Crystal, Symmetry, System, Theory, Surface formation energy [J/m2]
hexagonal AlHf3N2, "P63/mmc, #194", (10-11) face, r²SCAN, 2.00